First-principles data

With r2SCAN, we obtain for hydrogen at an interstitial site paired with a silicon-site vacancy in α-quartz silicon dioxide (space group P3_221, trigonal) (net charge -1 e) a Bader partial charge q on one oxygen atom lying 4.0 Å from the defect center of -1.62 e.